## clean (110)-oriented InAs surface, surface In atom (bonded to 3 As, and to C of the adsorbate; 0.1 Å below the adsorbate-free surface's top heavy atom) beside the adsorbed product of the step AlMe3 → AlMe2* + Me*, coverage 0.64 per nm²
HSE06 ΔSCF on r2SCAN+rVV10 geometries results
remark: its lab check passed, but had no case like this; its calibration, in a metal, may not carry over; the product may have lower forms
E$_{B}$(In 3d5/2) (adsorbate-free surface E$_{vac}$ = 0, calibrated to one experimental line): 448.72 eV

## bare InP(110), surface In atom (bonded to 3 P, and to O of the adsorbate; 0.5 Å below the adsorbate-free surface's top heavy atom) beside intact adsorbed H2O, coverage 0.68 per nm²
PBEsol ΔSCF on r2SCAN+rVV10 geometries results
remark: its lab check passed, but had no case like this; its calibration, in a metal, may not carry over
E$_{B}$(In 3d5/2) (adsorbate-free surface E$_{vac}$ = 0, calibrated to one experimental line): 449.25 eV

## bixbyite In$_{2}$O$_{3}$ exposing an adsorbate-free (111) plane, surface In atom (bonded to 5 O, and to F of the adsorbate; 0.8 Å below the adsorbate-free surface's top heavy atom; one of 2 alike) beside reacted XeF2 (split into FXe (on O) and F (on In)), coverage 0.56 per nm²
PBEsol ΔSCF on r2SCAN+rVV10 geometries results
remark: its lab check passed, but had no case like this; its calibration, in a metal, may not carry over; other products may be lower
E$_{B}$(In 3d5/2) (adsorbate-free surface E$_{vac}$ = 0, calibrated to one experimental line): 449.45 eV